With HSE06, we obtain for SrO2 (C2/c) (at 7.5 GPa) a calculated smallest direct gap of 4.564 eV.
Calculations on Sn4CdPbS2Te4 (Cm) with r2SCAN0 yield a calculated smallest direct gap of 1.280 eV.
Calculations on La3YS6 (P3m1, No. 156) with HSE06 yield a calculated smallest direct gap of 3.130 eV.
Calculations on HfTiSnO6 (P312, No. 149) with PBEsol yield a calculated smallest direct gap of 2.505 eV.
With LDA, we obtain for Ba3MoO6 (C2/m) (+2% biaxial strain in the (010) plane, other dimensions held) a calculated smallest direct gap of 2.230 eV.
With HSE06, we obtain for Ga2Al5P4Sb3 (R3m) a calculated smallest direct gap of 0.566 eV and a hole mass (harmonic mean over directions) of 0.242 m_e.
Calculations on CdIn2SiN4 (I-42m) (at 5 GPa) with mBEEF yield a calculated smallest direct gap of 1.385 eV.
Calculations on SrGaAlS4 (P4/nbm) (on the lattice of BaGaAlS4) with DD-r2SCANH yield a calculated smallest direct gap of 4.972 eV.
With SCAN, we obtain for Na2HfSO6 (R-3, No. 148) a calculated smallest direct gap of 3.690 eV.
With PBEsol, we obtain for PbBe4SSe4 (I-4m2, No. 119) (on the lattice of CdBe4SSe4) a calculated smallest direct gap of 1.270 eV.
With AM05, we obtain for orthorhombic lanthanum orthotantalate (+1% uniaxial strain along [010]) a calculated smallest direct gap of 3.483 eV.
With PBEsol+SOC, we obtain for RbAg3Se2 (P-3m1, No. 164) (on the lattice of CsAg3Se2) a calculated smallest direct gap of 1.929 eV.
Calculations on ScGa3Al2N6 (P-4m2, No. 115) with r2SCAN yield a calculated smallest direct gap of 2.947 eV.
Calculations on In2AlP2As (P3m1, No. 156) (-4.5% biaxial strain in the (0001) plane, other dimensions held) with M06 yield a calculated smallest direct gap of 2.544 eV.
With revPBE0, we obtain for CaY4Se7 (Cm, No. 8) a calculated smallest direct gap of 2.691 eV.
With HISS, we obtain for Zn3CdBi2P2N8 (P1, No. 1) (on the lattice of Zn3CdIn2P2N8) a calculated smallest direct gap of 2.929 eV.